1. gaseous La(NCO)3⁺, doublet, cation of: tris(isocyanato)lanthanum: ωB97X-D3(BJ) minimum center–ligand bond length r(La–N) 2.208 Å, longest centre–ligand distance r_max(La–N) 2.357 Å, min ∠N-La-N 62 deg, widest angle at lanthanum between two La–N bonds 110 deg